DFT results

LiI$_2$ (space group P$\bar{1}$)
functional: r²SCAN
volume per atom: 38.2 A^3/atom

Ga$_6$InAs$_5$Sb$_2$ (space group Imm2), under biaxial strain of +2% in the (001) plane
functional: PET-OMAD-S (machine-learned potential)
remark: without LO-TO splitting
highest Γ-point phonon frequency: 247 cm-1

TiVCN (space group R3m)
functional: SevenNet-l3i5 (machine-learned potential)
volume per atom: 9.4 A^3/atom

AlZnTi (space group P$\bar{6}$m2)
functional: PBEsol
remark: without LO-TO splitting
highest Γ-point phonon frequency: 361 cm-1